Calculated properties

Nd-substituted GaN in the layered hexagonal phase, kept flat, with Nd at 4.17% cation-site occupancy (relaxed lattice parameters and positions (zero stress), one Ga<sub>46</sub>Nd<sub>2</sub>N<sub>48</sub> SQS, no configurational averaging) was studied in HSE06 on r2SCAN+rVV10 geometries (remark: this method missed its lab check; 4f levels left out), where its theoretical band gap E<sub>g</sub> (counting any defect levels) equals 2.6 eV.
gaseous Si(OEt) (name: ethoxosilicon) was studied in ωB97M-V//ωB97X-D3(BJ), where its ground-state spin multiplicity (2S + 1) equals 2.
An O atom (bonded to 1 Ga and 2 Zn; 3.87 Å from the defect) at interstitial H (charge +1; as a hydroxyl; nearest metals Ga at 2.4 Å, Zn at 2.4 Å, Zn at 2.6 Å, Ga at 3.2 Å and Zn at 3.4 Å) in amorphous multicomponent oxide with In, Ga and Zn cations in a mole ratio of 1:3:6 was studied in LAK on r2SCAN geometries (remark: such values missed their lab check; a learned potential made the glass), where its electric quadrupole coupling constant C_Q of the O-17 nucleus equals 3.77 MHz.
Within DD-r2SCAN, Ag on Si's site in 4H-SiC [P63mc] (on the hexagonal site of Si, net spin 2 μB at charge -1 and 1 μB at charge -2) (remark: the spin is unsure; such values missed their lab check) is found to have an energy released on relaxing charge state -1 from the equilibrium geometry of charge state -2 to its own of 0.27 eV, a Huang–Rhys factor S for relaxation in charge state -1 from the geometry of charge state -2 of 4.3, an effective phonon frequency ħΩ for charge state -1 in the -1/-2 configuration coordinate diagram of 51 meV, an energy released on relaxing charge state -2 from the equilibrium geometry of charge state -1 to its own of 0.28 eV, a Huang–Rhys factor S for relaxation in charge state -2 from the geometry of charge state -1 of 4.2 and an effective phonon frequency ħΩ for charge state -2 in the -1/-2 configuration coordinate diagram of 54 meV.
The 11 O atoms (those within 4 Å of the defect) at interstitial H (charge -1; as H on metal; nearest metals Ga at 1.6 Å, Ga at 2.2 Å, Ga at 3.2 Å, Ga at 3.3 Å and In at 3.4 Å) in amorphous multicomponent oxide with In, Ga and Zn cations in a mole ratio of 1:4:1 was studied in r2SCAN meta-GGA (remark: not checked against measurements; a learned potential made the glass; usually not the lowest form at this charge; includes a lasting rearrangement of the glass; without the cell's charged background, about 0.2 eV higher per unit of positive charge), where its average defect-induced change in the initial-state O 1s binding energy of the same atoms equals 0.03 eV.
One Ar atom in densified a-SiO<sub>2</sub> was studied in r2SCAN+rVV10 (remark: not checked against measurements; the glass is a bond-switching model), where its median permeation barrier over 5 cells (highest point on the lowest-barrier path through the glass, relative to the free gas) equals 2.20 eV, its permeation barrier including zero-point energy, from the gas phase to the top of the easiest path through the glass (median over 5 cells) equals 2.23 eV, its activation energy for diffusion, from the most stable site to the top of the easiest path through the glass (median of 5 cells) equals 2.17 eV and its E<sub>top</sub> − E<sub>site</sub> for diffusion, ZPE included (highest point of the easiest path through the glass above the lowest-energy site, 5-cell median) equals 2.19 eV.
an isolated Cu adatom at an Sb-alloyed A-type step edge on Cu(111) (Sb in alternate edge sites) was studied in r2SCAN+rVV10 (remark: the adatom is metastable, as it's lower once it enters or rearranges the surface; the added element's arrangement is assumed), where its distance to the nearest Cu atom at the step's foot equals 2.38 Å, its Bader charge at the foot of the step equals 0.05 e and its unsigned Hirshfeld atomic spin moment at the foot of the step equals 0.00 Bohr magnetons.
Within r2SCAN meta-GGA, a Ga atom (bonded to 5 O; to 4 O without the defect; 3.46 Å from the defect) at interstitial H (charge -1; as a hydroxyl; nearest metals Zn at 2.4 Å, Zn at 2.5 Å, In at 2.6 Å, In at 2.6 Å and In at 2.7 Å) in amorphous In-Ga-Zn oxide (In:Ga:Zn = 2:1:3) (remark: such values missed their lab check; a learned potential made the glass; metals trap two of the electrons, and in HSE06 such forms are almost never as stable as charge +1; includes a lasting rearrangement of the glass) is found to have a NQCC C_Q for Ga-71 of 12.5 MHz and an electric field gradient asymmetry parameter of 0.11.
As substituting for Si at the Σ5 (210)[001] symmetric tilt grain boundary in fluorite NiSi<sub>2</sub> (1.30 nm² per solute atom) was studied in DFT (PBEsol) (remark: not checked against measurements; the cut leaves faces that lie above the crystal's plain ones), where its Rice-Wang change in work of separation per solute atom, solute at its most stable site on either fracture surface (negative if embrittling) equals -0.98 eV.
Within r2SCAN meta-GGA, cubic ruthenium aluminide (RuAl) [Pm-3m] ((001)[100] shear loading, all other σ<sub>ij</sub> = 0) (remark: past the first instability in r2SCAN) is found to have an E<sub>strain</sub> at shear strain γ = 17.5% of 158.3 meV atom⁻¹, an E<sub>strain</sub> at shear strain γ = 21% of 220.1 meV atom⁻¹, an E<sub>strain</sub> at shear strain γ = 24.5% of 288.4 meV atom⁻¹, an E<sub>strain</sub> at shear strain γ = 28% of 360.7 meV atom⁻¹ and an E<sub>strain</sub> at shear strain γ = 31.5% of 434.2 meV atom⁻¹.
Within CCSD(T)//ωB97X-D3(BJ), gaseous IrI(CO)3 (name: tricarbonyliodoiridium) (remark: not checked against measurements) is found to have a VIE of 8.65 eV, an adiabatic ionization energy of 8.66 eV and an electron affinity E(optimized neutral) − E(optimized anion) of 1.70 eV.
the isolated neutral Na–Fe diatomic system (energies in the center-of-mass system, classical scattering by the repulsive branch of the lowest state identified) was studied in scalar-relativistic MP2 (remark: not checked against measurements), where its cross section for momentum transfer at an energy of 100 eV equals 2.74 Å², its cross section for momentum transfer at an energy of 300 eV equals 1.52 Å², its cross section for momentum transfer at an energy of 1000 eV equals 0.704 Å² and its cross section for momentum transfer at an energy of 3000 eV equals 0.325 Å².
Within r2SCAN-D4//ωB97X-D3(BJ), the gas-phase dissociative electron attachment e⁻ + PCl2(NEt2) → PCl2 + NEt2⁻ (remark: not checked against measurements) is found to have an E<sub>th</sub> (thermochemical, 0 K) of 2.16 eV.
The reaction SiH2Cl2(g) → SiHCl2* + H* (dissociative adsorption) at the two atoms of the upper terrace's last dimer (bare Si and bare Si) on stepped silicon (001)-(2×1) surface, rebonded SB edge structure, all other surface sites capped by H (A = 4.73 nm² per surface cell) was studied in HSE06-D3(BJ)//r2SCAN+rVV10 with a CCSD(T) cluster correction (remark: not checked against measurements), where its adsorption energy before reaction (negative if bound) equals -0.39 eV and its energy change on going from the separated reactants to the product equals -2.32 eV.
The etch step (*GeCl)(*Si)2SiCl + HCl(g) → (*Si)2SiCl2 + *GeHCl (HCl breaking the Si-Ge dimer bond) on Si0.5Ge0.5(100)-(2×1), with one Cl on each dimer atom (at the Si that starts bonded to Cl at 2.05, Si at 2.34, Si at 2.36 and Ge at 2.47 Å, whose 2.47 Å bond breaks, 1.22 nm² cell) was studied in rev-vdW-DF2//r2SCAN+rVV10 (remark: not checked against measurements; one random arrangement of the alloy), where its reactant adsorption energy (negative if bound) equals -0.16 eV and its E<sub>rxn</sub> (product minus isolated reactants) equals -0.08 eV.
An O atom (bonded to 1 In, 1 Ga and 1 Zn; 2.38 Å from the defect) at interstitial H (charge -1; as H on metal; nearest metals Ga at 1.6 Å, Ga at 2.2 Å, In at 2.2 Å, Ga at 2.8 Å and Zn at 3.0 Å) in amorphous InGaZnO4 (cooled at 270 K/ps) was studied in LAK on r2SCAN geometries (remark: such values missed their lab check; a learned potential made the glass; usually not the lowest form at this charge), where its electric quadrupole coupling constant C_Q of the O-17 nucleus equals 5.27 MHz.
the gas-phase dissociative ionization e⁻ + pyridazine → C4H3N2⁺ (SMILES [c]1ccnnc1) + H + 2 e⁻ was studied in r2SCAN-D4//ωB97X-D3(BJ), where its E<sub>th</sub> (thermochemical, 0 K) equals 12.63 eV.
the aqueous cleavage of the Si-N bond of Si(OH)3-NH2 (a cluster model of silicon nitride) by water (4 further explicit waters, in pure water, associative path) was studied in DLPNO-CCSD(T)/CBS//B3LYP-D4 plus ωB97M-V/SMD solvation (remark: this method missed its lab check; the change with temperature is unreliable; ωB97M-V's Si-N barriers are far below those from measured etch rates), where its log10 of the per-bond transition state theory rate in s⁻¹ at 80 °C in pure H2O equals 1.6 and its log10 of the per-bond transition state theory rate in s⁻¹ at 160 °C in pure H2O equals 1.7.
I in place of one Rh atom 4.3 Å below the Al/Rh-terminated RhAl(110) surface was studied in r2SCAN+rVV10 on rescaled rev-vdW-DF2 geometries (remark: the same calculation in rev-vdW-DF2 missed its lab check on pure metals), where its substitution energy ΔE<sub>sub</sub> (I source: HI gas minus 0.5 H<sub>2</sub>, Rh sink: solid Rh) equals 7.69 eV.
The band of the symmetric Si-C stretch of CH3 bonded to Si (one mode per cell) at the reacting site after the step O-H* + SiMe3(NMe2) → O-SiMe3* + HNMe2 on bixbyite In<sub>2</sub>O<sub>3</sub>(111) hydroxylated to 3.4 bridging OH groups per nm² (in-plane cell area of 1.8 nm²) was studied in DFT (PBEsol) (remark: the product may have lower forms), where its mean length of the bonds involved in the stretch equals 1.878 Å.
A surface Mo atom (bonded to 10 Mo, and to Ga of the adsorbate; 0.1 Å above the adsorbate-free surface's top heavy atom; one of 3 alike) beside reacted GaCl3 (split into Ga (on Mo) and 3 × Cl (on Mo)) on bare Mo(110) slab (0.89 nm⁻² coverage) was studied in RPBE ΔSCF on r2SCAN+rVV10 geometries (remark: its lab check passed, but had no case like this; other products may be lower), where its E<sub>B</sub>(Mo 3d5/2) (E<sub>F</sub> = 0, calibrated to one experimental line) equals 227.69 eV and its Mo 3d5/2 core-level shift with respect to the substrate line equals -0.21 eV.
A Zn atom (bonded to 4 O at 1.93 to 2.07 Å) in amorphous In-Zn oxide (In:Zn = 1:1) (defect-free, quenched sample 1) was studied in LAK on r2SCAN geometries (remark: such values missed their lab check; a learned potential made the glass), where its ⁶⁷Zn C_Q equals 38.9 MHz.
Within r2SCAN meta-GGA, Li on C's site in C [Fd-3m] (charge +1, 2 unpaired electrons, Li relaxed off the site) is found to have a Li off-centering distance d<sub>off</sub> of 0.54 Å.
Within RPBE, a Ga dangling bond (backed by two As and one O) near the interface of Al2O3 on cation-terminated In0.5Ga0.5As(001) (0.5 Å into the In0.5Ga0.5As from interface 1, the upper cation-terminated (001) face of In0.5Ga0.5As against Al2O3, total charge 0, reaction: Ga• + H2O → Ga-OH + H) (remark: one path at one site in one model; the released atom ends up bonded, not free; the reactants have a lower arrangement; not checked against measurements) is found to have an E<sub>IS</sub> relative to neutral DB + H<sub>2</sub>O(g) of 0.17 eV.